Simulation summary

Within r²SCAN, the (10-11) surface of hexagonal CeMgPt (P-62m) (outermost layer Mg, subsurface Ce) is found to have a work function φ of 2.9 eV.
Within r²SCAN, the (001) surface of orthorhombic Mo2C (outermost layer Mo, subsurface C) is found to have a work function φ of 3.6 eV. Experimentally, Mo2C (phase not stated) has a work function of 4.74 eV.